Computed values

When InGeO [Fm-3m] is calculated with r2SCAN meta-GGA, the net spin moment is 0.00 μB per atom.
We ran r²SCAN+U on Mn$_2$LiO$_3$ [P-1] and found that its net spin moment is 0.00 μB per atom.